* fluorinated ZnO(101̄0) (wurtzite) with F at 11.9 per nm², surface Zn atom (bonded to 2 O and 3 F; 2.5 Å below the adsorbate-free surface's top heavy atom) beside reacted InMe3 (split into C2H6In (on F and O) and CH3 (on Zn)), adsorbate coverage of 0.75 per nm²: HSE06 ΔSCF on r2SCAN+rVV10 geometries (remark: its lab check passed, but had no case like this; the surface is metastable, as it has a lower form; other products may be lower) Zn 2p3/2 chemical shift referenced to the substrate's own Zn 2p3/2 line 0.56 eV